Simulation summary

crystal  case  functional  remark  core-level Cu 2p3/2 binding energy (from the Fermi level, calibrated to one measured line) [eV]  core-level Cu 2p3/2 binding-energy shift (relative to the substrate's own line) [eV]
Cu(111) (clean surface)  surface Cu atom (bonded to 2 H and 9 Cu; 0.1 Å above the adsorbate-free surface's top heavy atom) beside reacted GeH2 (split into Ge (on Cu) and 2 × H (on Cu)), coverage 1.14 per nm²  PBEsol ΔSCF on r²SCAN+rVV10 geometries  its lab check passed, but had no case like this; other products may be lower  932.88  0.07